Computed values

| crystal | space group | method | result |
|---|---|---|---|
| Ba1 Ca1 Ni4 Si2 | P-6m2, No. 187 | r²SCAN | elastic constant (C11) 191 GPa; elastic constant (C12) 73.0 GPa; elastic constant (C13) 34.3 GPa; elastic constant (C33) 125 GPa; elastic constant (C44) 13.9 GPa |
| La6N2Se3S | C2/m | r²SCAN | elastic constant (C44) 58.9 GPa; elastic constant (C55) 60.5 GPa; elastic constant (C66) 44.8 GPa; elastic constant (C15) -19.4 GPa; elastic constant (C25) 19.6 GPa; elastic constant (C35) -0.2 GPa |
| Rh1 Ru5 | Cm, No. 8 | r²SCAN | elastic constant (C46) 9.0 GPa |
| Ag1 F6 Pd1 | P-1, No. 2 | r²SCAN | elastic constant (C24) -10.7 GPa; elastic constant (C25) -7.4 GPa; elastic constant (C26) -7.4 GPa; elastic constant (C34) 1.5 GPa; elastic constant (C35) -8.1 GPa; elastic constant (C36) -2.4 GPa |
| Ba1 In2 S2 Se2 | Cccm, No. 66 | r2SCAN+rVV10 | elastic constant (C11) 91.2 GPa; elastic constant (C12) 18.2 GPa; elastic constant (C13) 20.0 GPa; elastic constant (C22) 47.8 GPa; elastic constant (C23) 19.4 GPa; elastic constant (C33) 51.7 GPa |
| Ga1 Ge4 La4 Ni2 | C2/m, No. 12 | r²SCAN | elastic constant (C46) 3.8 GPa |
| F7 Ge1 Y1 | P2_1/c, No. 14 | r²SCAN | elastic constant (C11) 127 GPa; elastic constant (C12) 36.2 GPa; elastic constant (C13) 49.9 GPa; elastic constant (C22) 85.1 GPa; elastic constant (C23) 43.7 GPa; elastic constant (C33) 123 GPa |
| C20H24Cl2N8Ru | I4, No. 79 | r2SCAN+rVV10 | elastic constant (C16) -3.3 GPa |